amorphous InGaZnO4 cooled from the melt at 270 K/ps, Ga atom (bonded to 4 O; 3.54 Å from the defect) at an O vacancy holding one H (charge -1; as H on metal; the missing O was bonded to 2 In and 1 Ga; nearest metals Ga at 1.6 Å, In at 2.1 Å, In at 2.7 Å, Ga at 3.5 Å and Ga at 3.6 Å) by HSE06 on r2SCAN geometries (remark: such values missed their lab check; a learned potential made the glass; it may ionize in a larger cell; metals trap two of the electrons, and in HSE06 such forms are almost never as stable as charge +1; the sign means little, as η is near 1) → ⁷¹Ga QCC (C_Q) 16.0 MHz